Simulation summary

Compound, System, Functional, Result
gaseous HfS2, name: hafnium disulfide, ωB97M-V//ωB97X-D3(BJ), Hf 6s share of the extra electron's orbital in the relaxed anion 53 %; Hf 5d share of the extra electron's orbital in the relaxed anion 26 %; S 3p share of the extra electron's orbital in the relaxed anion 8 %; share of the extra electron's orbital in the relaxed anion that lies outside the free atoms' occupied shells 12 %; root-mean-square radius of the extra electron's orbital in the relaxed anion 2.0 Å
gaseous HfF2(OH), name: difluoro(hydroxo)hafnium, ωB97M-V//ωB97X-D3(BJ), Hf 6s share of the extra electron's orbital in the relaxed anion 55 %; Hf 5d share of the extra electron's orbital in the relaxed anion 36 %; share of the extra electron's orbital in the relaxed anion that lies outside the free atoms' occupied shells 6 %; root-mean-square radius of the extra electron's orbital in the relaxed anion 2.2 Å